Computed values

Task: estimate the r²SCAN+rVV10 result for Sb-121 Mossbauer data on Ba<sub>2</sub>Pt<sub>3</sub>AuSb<sub>4</sub> (#115).
Answer: mean isomer shift against InSb 0.23 mm/s

Q: What does r²SCAN+rVV10 give for Sb-121 Mossbauer data on BaIrSb<sub>2</sub> (#63)?
A: The mean isomer shift against InSb is 0.47 mm/s.

Task: estimate the DFT (r2SCAN) result for Sb-121 Mossbauer data on Sr<sub>2</sub>NiIr<sub>3</sub>Sb<sub>4</sub> (#115).
Answer: mean isomer shift against InSb 1.95 mm/s

Task: estimate the DFT (r2SCAN) result for Sb-121 Mossbauer data on Sr<sub>2</sub>Ir<sub>3</sub>AgSb<sub>4</sub> (#115).
Answer: mean isomer shift against InSb 1.73 mm/s

Task: estimate the DFT (r2SCAN) result for Sb-121 Mossbauer data on Ba<sub>5</sub>Sb<sub>2</sub>O<sub>10</sub> (#36).
Answer: mean isomer shift against InSb 7.49 mm/s

Q: What does r²SCAN+rVV10 give for the 121Sb Mössbauer spectrum of BaRhSb2 (Cmcm)?
A: The mean isomer shift against InSb is 0.17 mm/s.

Task: estimate the r²SCAN+rVV10 result for the 121Sb Mössbauer spectrum of AuSb3 (Cmmm).
Answer: mean isomer shift against InSb -2.13 mm/s

Task: estimate the r²SCAN+rVV10 result for Sb-121 Mossbauer data on Sr<sub>8</sub>BiSb<sub>5</sub> (#82).
Answer: mean isomer shift against InSb 1.01 mm/s

Q: What does r²SCAN+rVV10 give for Sb-121 Mossbauer data on La<sub>14</sub>CSb<sub>8</sub>O<sub>7</sub> (#100)?
A: The mean isomer shift against InSb is 1.19 mm/s.

Task: estimate the DFT (r2SCAN) result for Sb-121 Mossbauer data on La<sub>2</sub>Pd<sub>3</sub>ZnSb<sub>4</sub> (#115).
Answer: mean isomer shift against InSb 0.56 mm/s

Q: What does r²SCAN+rVV10 give for Sb-121 Mossbauer data on RaSrMgSb<sub>2</sub> (#36)?
A: The mean isomer shift against InSb is 1.28 mm/s.

Task: estimate the DFT (r2SCAN) result for Sb-121 Mossbauer data on Pt<sub>4</sub>SnSb<sub>3</sub> (#25).
Answer: mean isomer shift against InSb -0.46 mm/s

Q: What does DFT (r2SCAN) give for Sb-121 Mossbauer data on Th<sub>4</sub>Sb<sub>3</sub>N<sub>4</sub> (#38)?
A: The mean isomer shift against InSb is -0.75 mm/s.

Q: What does r²SCAN+rVV10 give for Sb-121 Mossbauer data on TaNi<sub>2</sub>Sb<sub>2</sub> (#62)?
A: The mean isomer shift against InSb is -2.20 mm/s.

Task: estimate the DFT (r2SCAN) result for Sb-121 Mossbauer data on HoCuSb<sub>2</sub> (#129).
Answer: mean isomer shift against InSb 0.20 mm/s

Q: What does r²SCAN+rVV10 give for Sb-121 Mossbauer data on Sr<sub>2</sub>Y<sub>4</sub>Sb<sub>3</sub>N<sub>2</sub> (#139)?
A: The mean isomer shift against InSb is 1.79 mm/s.

Q: What does r²SCAN+rVV10 give for the 121Sb Mössbauer spectrum of RbK2SnSb3 (Cm)?
A: The mean isomer shift against InSb is -0.44 mm/s.

Q: What does DFT (r2SCAN) give for Sb-121 Mossbauer data on Co<sub>3</sub>GeSb<sub>5</sub> (#10)?
A: The mean isomer shift against InSb is -0.40 mm/s.

Q: What does r²SCAN+rVV10 give for Sb-121 Mossbauer data on Sr<sub>2</sub>Sb<sub>2</sub>S<sub>5</sub> (#14)?
A: The mean isomer shift against InSb is -4.06 mm/s.

Q: What does r²SCAN+rVV10 give for Sb-121 Mossbauer data on Sr<sub>2</sub>Ca<sub>3</sub>Sb<sub>4</sub> (#14)?
A: The mean isomer shift against InSb is 1.11 mm/s.

Task: estimate the r²SCAN+rVV10 result for Sb-121 Mossbauer data on Sb<sub>2</sub>Te (#63).
Answer: mean isomer shift against InSb -3.24 mm/s

Q: What does DFT (r2SCAN) give for Sb-121 Mossbauer data on Ti<sub>12</sub>Sb<sub>3</sub>Te (#47)?
A: The mean isomer shift against InSb is 2.99 mm/s.

Task: estimate the DFT (r2SCAN) result for Sb-121 Mossbauer data on Co<sub>3</sub>Sb<sub>4</sub>O<sub>6</sub>F<sub>6</sub> (#146).
Answer: mean isomer shift against InSb -4.78 mm/s

Q: What does r²SCAN+rVV10 give for the 121Sb Mössbauer spectrum of Ca3Zn2Sb4 (C2/m)?
A: The mean isomer shift against InSb is 0.19 mm/s.